Computed values

cubic tetramanganese nitride (space group Pm-3m, #221) by r2SCAN+SOC => density of states N(E) averaged over approximately E<sub>F</sub> ± 0.2 eV 0.822 states/eV per atom, highest spin moment of any atom 3.435 Bohr magnetons, largest magnitude of the atomic orbital moment μ<sub>L</sub> 0.004 Bohr magnetons; vs measured: ordered moment 0.9 μB (for Mn, face-centre site)
trigonal rhenium hexachloride (space group P-31m, #162) by LDA => density of states N(E) averaged over approximately E<sub>F</sub> ± 0.2 eV 0.776 states/eV per atom, highest spin moment of any atom 0.000 Bohr magnetons
rhombohedral Co<sub>3</sub>Al<sub>3</sub>Si (space group R-3m, #166) by HISS => density of states N(E) averaged over approximately E<sub>F</sub> ± 0.2 eV 0.220 states/eV per atom, spin polarisation of the electronic states near the Fermi level 22.47 %, G<sub>Hill</sub> 103.1 GPa, Young's modulus (Voigt–Reuss–Hill average) 259.7 GPa, elastic modulus C<sub>11</sub> 336.5 GPa, elastic modulus C<sub>12</sub> 124.9 GPa
trigonal SnV<sub>2</sub>S<sub>5</sub>Te (space group P3m1, #156), under biaxial strain of +1.5% in the (0001) plane by r2SCAN+D3(BJ) => density of states N(E) averaged over approximately E<sub>F</sub> ± 0.2 eV 0.182 states/eV per atom, spin polarisation of the electronic states near the Fermi level 72.83 %, highest spin moment of any atom 1.318 Bohr magnetons, E<sub>strain</sub> 5.438 meV/atom, average in-plane stress (σ<sub>xx</sub> + σ<sub>yy</sub>)/2 (tensile > 0) 2.685 GPa
Sr2MgAg4Ga3 (space group P-4m2) by LDA => density of states N(E) averaged over approximately E<sub>F</sub> ± 0.2 eV 0.523 states/eV per atom
LiO8 (space group Cm) by LAK => density of states N(E) averaged over approximately E<sub>F</sub> ± 0.2 eV 0.268 states/eV per atom
LaPdAuSn2 (space group P4/nmm), +0.75% uniaxial strain along [110] by r2SCAN => density of states N(E) averaged over approximately E<sub>F</sub> ± 0.2 eV 0.390 states/eV per atom, E<sub>strain</sub> 0.282 meV/atom, stress along the uniaxial loading direction (positive for tension) 0.493 GPa
tetragonal TiPd<sub>5</sub>Si (space group P4/mmm, #123) by HSE06 => density of states N(E) averaged over approximately E<sub>F</sub> ± 0.2 eV 0.340 states/eV per atom, G<sub>Hill</sub> 74.34 GPa, Young's modulus (Voigt–Reuss–Hill average) 197.4 GPa, elastic modulus C<sub>11</sub> 263.6 GPa, elastic modulus C<sub>12</sub> 169.3 GPa, elastic modulus C<sub>13</sub> 140.8 GPa
cubic LaLi<sub>5</sub> (space group F-43m, #216) by PBEsol (remark: doubtful: the average over energy may be far from the value at the Fermi level itself, and can even change the other way) => density of states N(E) averaged over approximately E<sub>F</sub> ± 0.2 eV 0.608 states/eV per atom
orthorhombic Sc<sub>2</sub>MnNi<sub>3</sub> (space group Cmmm, #65) by LDA => density of states N(E) averaged over approximately E<sub>F</sub> ± 0.2 eV 0.750 states/eV per atom, spin polarisation of the electronic states near the Fermi level -25.53 %, highest spin moment of any atom 3.200 Bohr magnetons
tetragonal ordered Mo<sub>3</sub>Sn<sub>0.5</sub>Si<sub>0.5</sub> (space group P4/mmm, #123) by HSE06 => density of states N(E) averaged over approximately E<sub>F</sub> ± 0.2 eV 0.565 states/eV per atom, G<sub>Hill</sub> 73.37 GPa, Young's modulus (Voigt–Reuss–Hill average) 200.2 GPa, elastic modulus C<sub>11</sub> 353.9 GPa, elastic modulus C<sub>12</sub> 182.6 GPa, elastic modulus C<sub>13</sub> 207.0 GPa
L12 TiCo3 (space group Pm-3m), +1.5% biaxial strain in the (110) plane by r2SCAN (remark: doubtful) => density of states N(E) averaged over approximately E<sub>F</sub> ± 0.2 eV 0.834 states/eV per atom, mean Fermi speed 2.748 10⁵ m/s, spin polarisation of the electronic states near the Fermi level -92.42 %, highest spin moment of any atom 1.328 Bohr magnetons, E<sub>strain</sub> 5.414 meV/atom, average in-plane stress (σ<sub>xx</sub> + σ<sub>yy</sub>)/2 (tensile > 0) 5.301 GPa
Sr2Au6In (space group Fm-3m), at 1.5 GPa by BLYP => density of states N(E) averaged over approximately E<sub>F</sub> ± 0.2 eV 0.241 states/eV per atom
orthorhombic Mn<sub>2</sub>Pd<sub>3</sub>Ni<sub>3</sub> (space group Pmmm, #47) by PBEsol => density of states N(E) averaged over approximately E<sub>F</sub> ± 0.2 eV 0.964 states/eV per atom, spin polarisation of the electronic states near the Fermi level -7.00 %, G<sub>Hill</sub> 88.76 GPa, Young's modulus (Voigt–Reuss–Hill average) 229.7 GPa, highest spin moment of any atom 3.500 Bohr magnetons, VRH Poisson's ratio 0.294
orthorhombic Y<sub>2</sub>GaAl<sub>4</sub>Si (space group Amm2, #38), +1.5% (001) biaxial strain, out-of-plane dimension fixed by PBEsol => density of states N(E) averaged over approximately E<sub>F</sub> ± 0.2 eV 0.254 states/eV per atom, average in-plane stress (σ<sub>xx</sub> + σ<sub>yy</sub>)/2 (tensile > 0) 2.405 GPa
cubic ordered Zr<sub>0.5</sub>Ti<sub>0.5</sub>Co (space group Fm-3m, #225), -2.4% (111) biaxial strain, out-of-plane dimension fixed by PBEsol => density of states N(E) averaged over approximately E<sub>F</sub> ± 0.2 eV 1.194 states/eV per atom, mean Fermi speed 3.327 10⁵ m/s, highest spin moment of any atom 0.000 Bohr magnetons, E<sub>strain</sub> 18.35 meV/atom, average in-plane stress (σ<sub>xx</sub> + σ<sub>yy</sub>)/2 (tensile > 0) -9.134 GPa